Calculated properties

Q: What does LAK give for cubic Laves phase NbCr2?
A: The spin moment of Nb is 0.00 μB and the spin moment of Cr is 2.46 μB.

Q: What does vdW-DF-cx give for anatase TiO2?
A: The lattice constant a is 3.788 Å and the lattice constant c is 9.500 Å.
As measured, it has a = 3.785, c = 9.513 Å (anatase, powder, diffraction database).